## BaSr2Ti3O9 (barium strontium titanium oxide) in Cmmm, (001) biaxial strain, ε = +1%
MACE-MPA-0 (machine-learned potential) results
volume: 12.7 Å3/atom

## Fe2Ni3 intermetallic in P-3m1, (0001) biaxial strain, ε = -1.5%
PBE results
density of states N(E) averaged over approximately EF ± 0.2 eV: 1.144 states/eV per atom
spin polarization near the Fermi level: -60.35 %
maximum local spin moment: 2.488 μ_B
strain-induced change in total energy: 6.801 meV/atom
⟨σ∥⟩ (tension positive): -6.045 GPa

## CuAl5 intermetallic in P-3m1, under uniaxial strain of -3% in the [0001] direction
r2SCAN results
remark: without LO-TO splitting
highest phonon wavenumber at q = 0 (without LO–TO splitting): 363 cm^-1

## AgInSSe in Cc
PBEsol results
volume: 25.5 Å3/atom

## Mg3Zr3Tl2 intermetallic in Amm2
MACE-MPA-0 (machine-learned potential) results
lowest zone-center optical phonon frequency (negative if imaginary): 55.23 cm^-1

## ordered LiTa0.5Nb0.5O3 in R-3, +2% biaxial strain parallel to (0001), zero out-of-plane strain
mBJ results
calculated Eg: 3.54 eV

## ordered InSe0.5S0.5 in P-6m2
PBE+D3(BJ) results
calculated lowest direct bandgap: 0.442 eV

## ordered NiGe0.5Si0.5 in Pmm2, under uniaxial strain of +2.4% in the [100] direction
PBE results
density of states N(E) averaged over approximately EF ± 0.2 eV: 0.320 states/eV per atom
average band velocity magnitude at EF: 5.673 10⁵ m/s
strain-induced change in total energy: 1.074 meV/atom
uniaxial stress (tension positive): 1.157 GPa